{"compound": "V2Mo3O14", "space_group": "C2", "method": "r²SCAN+U", "heat of formation [eV atom⁻¹]": -2.00}
{"compound": "Ti3NbN4", "space_group": "P63/mmc", "system": "(10-13) surface", "method": "r2SCAN meta-GGA", "E_surf [J m-2]": 2.16}
{"compound": "Na3Mg6Sc(PO4)6", "space_group": "R-3c", "method": "HSE06 hybrid DFT", "calculated direct gap Eg^dir [eV]": 6.47}
{"compound": "Mg2Ge3O8", "space_group": "C2/m", "system": "temperature: 300", "method": "r2SCAN meta-GGA", "max. principal κL (300 K, BTE, r2SCAN) [W/(m·K)]": 24.53, "average lattice thermal conductivity κL at room temperature without isotope scattering (Boltzmann transport equation, r2SCAN) [W/(m·K)]": 19.52, "proportion of heat-carrying phonon scattering due to four-phonon interactions in an r2SCAN BTE calculation at room temperature [%]": 3.0, "Λ50 at room temperature (phonon BTE, r2SCAN) [nm]": 83.3, "r2SCAN phonon thermal conductivity in the a direction at room temperature from Boltzmann transport theory [W/(m·K)]": 14.41, "κ_lat,b (300 K, BTE, r2SCAN) [W/(m·K)]": 18.52}
{"compound": "IrBe4Al", "space_group": "F-43m", "method": "HSE06 with spin-orbit coupling where it matters, at 300 K", "conduction-band DOS effective mass from HSE06 [m_e]": 0.49}
{"compound": "ScHf3Be4Ge4", "space_group": "P-6m2", "method": "DFT (PBEsol)", "net magnetization [μ_B/atom]": 0.00}
{"compound": "Ni3In2Ga", "space_group": "P6/mmm", "method": "r2SCAN meta-GGA", "mass per unit volume [g/cm³]": 8.18, "ΔE vs. competing phases [meV/atom]": 46, "cohesive energy per atom [eV atom⁻¹]": 3.84, "N(EF) [per eV per atom]": 0.37}
{"compound": "Cs6Cr7Te10", "space_group": "Amm2", "system": "(010) surface plane", "method": "r2SCAN meta-GGA", "ionization energy [eV]": 2.98}
{"compound": "rhombohedral AlF3", "method": "r²SCAN, of the electrons alone, at long wavelengths", "refractive index": 1.389, "linear birefringence": 0.001, "experimental value": "refractive index = 1.38 (average index)"}
{"compound": "LaCrO3", "space_group": "Pnma", "system": "temperature: 300, mass of: La, mass: 45.0", "method": "Boltzmann equation in r²SCAN, with La's mass set to 45", "average phonon linewidth-to-frequency ratio at room temperature from the r2SCAN Boltzmann transport equation with the mass of one element modified [%]": 1.60, "share of κ_lat due to interband phonon tunnelling at room temperature (r2SCAN, Boltzmann equation, mass substitution on one element) [%]": 7.00, "relative weight of four-phonon processes in the scattering of heat-conducting phonons at room temperature after changing the mass of one atomic species (r2SCAN Boltzmann transport) [%]": 8.0, "mean free path Λ50 at which the normalized cumulative κ_lat reaches 0.5 (r²SCAN BTE, one element's mass modified, T = 300 K) [nm]": 26.4}
{"compound": "BiSbS3", "space_group": "R3m", "method": "r²SCAN+rVV10", "mass per unit volume [g/cm³]": 5.61, "ΔE vs. competing phases [meV/atom]": 59, "cohesive energy per atom [eV atom⁻¹]": 3.22}
{"compound": "Si16C17", "space_group": "P31m", "method": "a fit to the RPA's screening (on r²SCAN's bands)", "inverse screening length [Å⁻¹]": 1.42}
{"compound": "BeInAlS4", "space_group": "I-4", "method": "r²SCAN+rVV10", "mass per unit volume [g/cm³]": 3.24, "ΔE vs. competing phases [meV/atom]": 35, "cohesive energy per atom [eV atom⁻¹]": 4.27}
{"compound": "CaTb3Sc4Te8", "space_group": "R-3m", "method": "r2SCAN meta-GGA", "heat of formation [eV atom⁻¹]": -1.44}
{"compound": "WMoTe4", "space_group": "Pmma", "system": "temperature: 600, bands: hse06, carriers: holes, doping: 19", "method": "phonons at Γ and the response to a field (r²SCAN)", "relative permittivity εr (static, AMSET input)": 14.8, "effective POP energy [meV]": 29}
{"compound": "V2H", "space_group": "P4_2/mnm", "method": "r2SCAN meta-GGA", "net magnetization [μ_B/atom]": 0.00}
{"compound": "BiCu2O4", "space_group": "P2/m", "method": "r²SCAN+U", "highest magnetic moment on any atom [μ_B]": 0.65, "magnetization [T]": 0.00, "magnetic energy difference ΔE = E_other − EFM (lowest-energy other order) [meV per magnetic atom]": -48}
{"compound": "CuTe", "space_group": "Fm-3m", "method": "r²SCAN+rVV10", "plasma frequency along the a axis [eV]": 7.81, "unscreened plasma frequency along b [eV]": 7.81, "ωp (E ∥ c) [eV]": 7.81, "plasma frequency maximized over polarization directions [eV]": 7.81}
{"compound": "Na6LaBi3", "space_group": "R-3m", "system": "temperature: 900, bands: hse06, carriers: electrons, doping: 19", "method": "AMSET without the carriers' screening of phonons (r²SCAN's bands fitted to HSE06's, with spin-orbit coupling)", "AMSET thermopower at n = 10¹⁹ cm⁻³ and T = 900 K [μV/K]": -198, "n-type PF_max at 900 K calculated with AMSET [μW/(cm K²)]": 13.4, "maximum n-type power factor along the best axis at 900 K (AMSET) [μW/(cm K²)]": 19.1, "AMSET n-type PF_best/PF_worst at 900 K and the optimal doping for the best axis": 7.0, "zT_max (n-type, 900 K, assumed κ_lat)": 0.74}
{"compound": "SiAs12O20", "space_group": "I-4", "system": "wavelength: 248, thickness: 2000, diameter: 50, bias: 3, gap: HSE06, bands: semilocal", "method": "HSE06, with r²SCAN's spin-orbit correction", "calculated band gap energy Eg of the photodiode material [eV]": 4.89}
{"compound": "K2BaBi2", "space_group": "R-3m", "method": "r²SCAN+rVV10", "mass per unit volume [g/cm³]": 5.35, "ΔE vs. competing phases [meV/atom]": 55, "cohesive energy per atom [eV atom⁻¹]": 2.53, "N(EF) [per eV per atom]": 0.05}
{"compound": "Fe2SiS4", "space_group": "P-42m", "method": "r2SCAN meta-GGA", "net magnetization [μ_B/atom]": 0.00}
{"compound": "GaAlO3", "space_group": "R-3", "system": "temperature: 300, mass of: Ga, mass: 27.0", "method": "Boltzmann equation in the hybrid HSE06, with Ga's mass set to 27", "coherence fraction κC/κL at room temperature (HSE06 phonon BTE, one element's mass changed) [%]": 3.00, "four-phonon scattering fraction for heat-carrying phonons at room temperature (BTE, HSE06, one element's mass changed) [%]": 3.9, "Λ50% of κL accumulation (300 K, BTE, HSE06, one element's mass changed) [nm]": 41.7, "κL along a at room temperature (HSE06 BTE, one element's mass changed) [W/(m·K)]": 23.15, "BTE-calculated LTC along the b axis at room temperature using the HSE06 hybrid functional with one element assigned a different mass [W/(m·K)]": 23.15, "κph parallel to c at room temperature from the Peierls–Boltzmann equation at the HSE06 level, with one element assigned a different mass [W/(m·K)]": 22.76}
{"compound": "HgZn2S3", "space_group": "Fdd2", "method": "r2SCAN meta-GGA", "modulus of rigidity (G) [GPa]": 27, "E [GPa]": 72}